With harmonic transition-state theory on optB88-vdW//rev-vdW-DF2, we obtain for the reaction CH3OH* → CH2OH* + H* on Mo(321) (remark: the same calculation in rev-vdW-DF2 missed its lab check on barriers) a log10 k_fwd (s⁻¹) at 200 °C of 5.8, a log10 k_fwd (s⁻¹) at 300 °C of 6.9, a log10 k_fwd (s⁻¹) at 400 °C of 7.7, a log10 of the reverse rate constant in s⁻¹ at 300 °C, per site at unit coverages of 1.0 and a log10 γ at 300 °C, γ = reaction probability per gas-surface collision of -0.7.